Calculated properties

compound	case	functional	shortest interfacial C-Pd bond, adsorbate C to substrate Pd [Å]	largest C-C bond length change, adsorbed minus free molecule [Å]	largest C-N bond length change upon adsorption [Å]
aniline adsorbed on bare Pd(111)	coverage 0.95 per nm², intact	r2SCAN+rVV10	2.17	0.063	-0.019